Formula & Symmetry & System & Theory & Result \\
\hline
α-titanium(10-11) slab & - & thickness t = 11.0 Å & r2SCAN & mean distance to the closest neighbouring atom 2.821 angstrom; distance between the top and bottom atomic planes of the slab 9.103 angstrom; minimum nearest-neighbour distance 2.802 angstrom \\
Rb$_2$O (dirubidium oxide) & - & (10-10) film, thickness ~14 Å, Cs replacing the outermost Rb atoms & PBEsol & mean distance to the closest neighbouring atom 2.689 angstrom; thickness between the outermost atoms 13.66 angstrom; shortest interatomic distance between a substituted site and the remainder of the film 2.671 angstrom \\
Ni2GaP & P21/c & (001) surface, 7.8 Å film & r2SCAN & mean distance to the closest neighbouring atom 2.229 angstrom; distance between the top and bottom atomic planes of the slab 7.207 angstrom; minimum nearest-neighbour distance 2.155 angstrom \\
rhombohedral Sc-Ir-Co-Ni compound Sc$_4$IrCoNi$_2$(11-20) slab & R-3m & thickness t = 6.6 Å & r2SCAN & mean distance to the closest neighbouring atom 2.633 angstrom; distance between the top and bottom atomic planes of the slab 4.526 angstrom; minimum nearest-neighbour distance 2.532 angstrom \\
Ni4Au2Sn7 & C2/m & (100) surface, 13.2 Å film & r2SCAN & mean distance to the closest neighbouring atom 2.604 angstrom; distance between the top and bottom atomic planes of the slab 11.42 angstrom; minimum nearest-neighbour distance 2.523 angstrom \\
tetragonal Ti-Ta compound TiTa$_8$(100) slab & I4/mmm & thickness t = 19.6 Å & r2SCAN & mean distance to the closest neighbouring atom 2.807 angstrom; distance between the top and bottom atomic planes of the slab 17.78 angstrom; minimum nearest-neighbour distance 2.731 angstrom \\
tetragonal Pt-Au compound Pt$_5$Au(110) slab & P4/mmm & thickness t = 9.9 Å & r2SCAN & mean distance to the closest neighbouring atom 2.752 angstrom; distance between the top and bottom atomic planes of the slab 8.270 angstrom; minimum nearest-neighbour distance 2.718 angstrom \\
trigonal Y-Pd-Zn-Ga compound YPd$_2$ZnGa$_2$(10-10) slab & P-3m1 & thickness t = 11.0 Å & r2SCAN & mean distance to the closest neighbouring atom 2.588 angstrom; distance between the top and bottom atomic planes of the slab 9.855 angstrom; minimum nearest-neighbour distance 2.407 angstrom \\
calcium scandium oxide Ca$_2$ScO$_3$ & - & (001) film, ~10 Å thick ({110} of the parent cubic lattice), outermost Ca replaced by Sr & PBEsol & mean distance to the closest neighbouring atom 2.231 angstrom; thickness between the outermost atoms 8.979 angstrom; shortest interatomic distance between a substituted site and the remainder of the film 2.441 angstrom \\
rhombohedral Al5 As1 P2 Sb2(11-20) slab & R3m & thickness t = 8.2 Å & HSE06 & mean distance to the closest neighbouring atom 2.440 angstrom; distance between the top and bottom atomic planes of the slab 7.306 angstrom; minimum nearest-neighbour distance 2.315 angstrom \\
rhombohedral magnesium titanium nitride MgTiN$_2$(10-10) slab & R-3m & thickness t = 4.3 Å & r2SCAN & mean distance to the closest neighbouring atom 1.927 angstrom; distance between the top and bottom atomic planes of the slab 4.077 angstrom; minimum nearest-neighbour distance 1.753 angstrom \\
monoclinic tungsten molybdenum tin sulfide WMo$_2$SnS$_8$ & Pm & sheet, 2-layer slab & r2SCAN+D3(BJ) & mean distance to the closest neighbouring atom 2.424 angstrom; thickness between the outermost atoms 9.355 angstrom; average spacing between neighboring layers 6.133 angstrom \\
orthorhombic Ag-Cu compound AgCu(001) slab & Cmmm & thickness t = 9.6 Å & r2SCAN & mean distance to the closest neighbouring atom 2.548 angstrom; distance between the top and bottom atomic planes of the slab 8.459 angstrom; minimum nearest-neighbour distance 2.372 angstrom \\
tetragonal Ag-Zn-Sn compound Ag$_2$Zn$_2$Sn(100) slab & P4/mbm & thickness t = 11.7 Å & PBEsol & mean distance to the closest neighbouring atom 2.706 angstrom; distance between the top and bottom atomic planes of the slab 10.26 angstrom; minimum nearest-neighbour distance 2.506 angstrom \\
orthorhombic silver tin telluride Ag$_2$SnTe$_3$(100) slab & Cmc2$_1$ & thickness t = 13.5 Å & HSE06 & mean distance to the closest neighbouring atom 2.748 angstrom; distance between the top and bottom atomic planes of the slab 11.62 angstrom; minimum nearest-neighbour distance 2.713 angstrom \\
In3Ga2Sn2 & C2/m & (100) surface, 5.1 Å film & r2SCAN & mean distance to the closest neighbouring atom 2.973 angstrom; distance between the top and bottom atomic planes of the slab 3.299 angstrom; minimum nearest-neighbour distance 2.807 angstrom \\